First-principles data

Hf_Si near the o-Hf$_{0.5}$Zr$_{0.5}$O$_{2}$(100)/a-SiO$_{2}$ interface (6.0 Å deep in the a-SiO$_{2}$ layer measured from interface 2, bonded to 4 O) was studied in HSE06 hybrid DFT (remark: one site in one model; shallow levels aren't counted), where its stable charge across the gap of orthorhombic Hf0.5Zr0.5O2 equals 0.00 e.